WC predicts that a (110)-oriented rutile zinc fluoride surface [P4_2/mnm, tetragonal] (13.3 Å thin film) has an E_surf of 0.54 J/m^2. MACE-MPA-0 (machine-learned potential) predicts that the (010) surface of PtCuSn2 [Pnnm] (10.7 Å film) has an E_surf of 0.72 J/m^2.